[GGA-PBEsol] LaCuZn2 (R3m): bulk modulus B = 73 GPa
[GGA-PBEsol] SrCdSSe (R3m): bulk modulus B = 60 GPa
[GGA-PBEsol] ZrGa7 (Fm-3m): bulk modulus B = 81 GPa
[PET-OMAD-S (machine-learned potential)] RbLiHgSe2 (I-4m2): bulk modulus B = 24 GPa
[MACE-MPA-0 (machine-learned potential)] Mg5Pd (P4/mmm): bulk modulus B = 45 GPa
[GGA-PBEsol] Ti3AgGa2 (P4/mmm): bulk modulus B = 130 GPa
[HSE] CoPt (Pmma) (remark: not the ground state): bulk modulus B = 177 GPa
[GGA-PBEsol] SrCaMgTe3 (C2/c): bulk modulus B = 40 GPa